Simulation summary

When cleavage on the (311) plane of MgO in Fm-3m (cut between atomic planes 0.63 Å apart, with O outermost on one side and Mg on the other) is calculated with r²SCAN (remark: not checked against measurements), the σ<sub>max</sub> of the rigid traction–separation curve is 42.3 GPa and the separation δ at maximum traction is 0.8 Å.

We ran r²SCAN+rVV10 on r²SCAN geometries on cleavage fracture on (100) planes in SrTiO<sub>3</sub> in Pm-3m (cubic perovskite structure, cut between atomic planes 1.95 Å apart, with Sr and O outermost on one side and Ti and O on the other) (remark: not checked against measurements; in r2SCAN the structure is unstable, or nearly so, even before it's strained) and found that its maximum traction under rigid separation (estimated at the r2SCAN peak-traction opening) is 22.4 GPa.